| compound | space group | case | theory | remark | result |
|---|---|---|---|---|---|
| KNbP2O8 | C2/c | Ge substituting for P, 1 in 8 | HSE12 | - | calculated widest gap near the Fermi level 3.480 eV; calculated gap between filled and empty levels 3.480 eV; net spin moment of the cell 1 μB; largest spin moment on one atom 0.745 μB |
| NbCo2 | P6_3/mmc | (10-10) surface plane, 4.1 Å film | DFT-r2SCAN | doubtful | surface energy 2.62 J/m2 |
| Sr2N2I | C2/c | - | r2SCAN+D3(BJ) | - | density of states within about 0.4 eV of the Fermi level 0.401 states/eV per atom |
| Sc3Pt2Ag3 | P-62m | - | DFT-PBEsol | - | bulk modulus 111 GPa |
| In3ZnGa11P15 | P1 | - | DFT-HSE06 | - | calculated widest gap near the Fermi level 2.194 eV; calculated gap between filled and empty levels 0.000 eV |
| Ti3Pt3Ge2Si | Imm2 | - | MACE-MPA-0 (machine-learned potential) | - | energy of formation -0.89 eV/atom |
| Ta5V3Mo4Os4 | P-43m | - | SevenNet-l3i5 (machine-learned potential) | - | volume 15.7 Å³/atom |
| ordered Zr0.25Ti0.75SSe | Cm | - | vdW-DF-C09 | doubtful: it includes the strain energy of another functional's geometry | energy of formation -1.43 eV/atom |
| normal spinel NiAl2O4 | - | Sn-on-Al substitution, 1 in 16 | r2SCAN+rVV10 | - | spin polarisation near the Fermi level -100 %; net spin moment of the cell 15 μB |
| Co4Ni5Pt | Amm2 | - | DFT-PBEsol | doubtful: it relaxed to a cell whose proportions differ from the given one's by over 8% | bulk modulus 238 GPa |
| SrBeSbH | P3m1 | (11-20) surface plane, 16.8 Å film | DFT (LDA) | doubtful: it includes the strain energy of another functional's geometry | surface energy 0.95 J/m2 |
| CoI3 | C2/m | sheet, 3 layers | MGGAC | - | electron affinity 4.79 eV |
| WGeAs | C2/m | neutral N at an interstitial site, 36-atom cell | DFT-r2SCAN | - | calculated gap between filled and empty levels 0.000 eV |
| RbTl3I4 | Cmmm | neutral I vacancy (next to 1 Rb and 5 Tl), 32-atom cell, from the pure elements | DFT-r2SCAN | - | defect formation energy 3.24 eV |
| Fe3CoPt4 | P4/mmm | (110) surface plane, 5.7 Å film | PBEsol+DMFT | - | calculated band gap 0.00 eV |
| SrAuZn3 | I4mm | - | DFT-r2SCAN | - | energy of formation -0.41 eV/atom |